{"formula": "low-density amorphous structure of InGaZnO₄ at 4.75 grams per cubic centimetre", "case": "O atom (bonded to 3 In; 3.54 Å from the defect) at an O vacancy holding one H (charge +1; as H on metal; the missing O was bonded to 2 In and 1 Zn; nearest metals In at 2.1 Å, Zn at 2.5 Å, In at 2.6 Å, Zn at 2.9 Å and Zn at 3.7 Å)", "xc": "r²SCAN", "remark": "such values missed their lab check; a learned potential made the glass", "C_Q(¹⁷O) [MHz]": 5.76, "η (EFG)": 0.41}